Simulation summary

According to r²SCAN, an O atom (bonded to 2 In, 1 Ga and 1 Zn; to 3 In and 1 Ga without the defect; 2.31 Å from the defect) at an O vacancy (charge +2; the missing O was bonded to 1 In and 3 Zn; nearest metals Zn at 2.0 Å, In at 2.2 Å, Zn at 2.4 Å, Zn at 2.7 Å and Zn at 3.3 Å) in non-crystalline InGaZnO4 (remark: not checked against measurements; a learned potential made the glass; includes a lasting rearrangement of the glass; without the cell's charged background, about 0.2 eV higher per unit of positive charge; with the core hole its sign may differ) has an initial-state ΔBE(O 1s) vs. the O mean in the defect-free film of 0.28 eV and an initial-state O 1s core-level shift (CLS) from the same atom's binding energy in the pristine structure of 0.49 eV.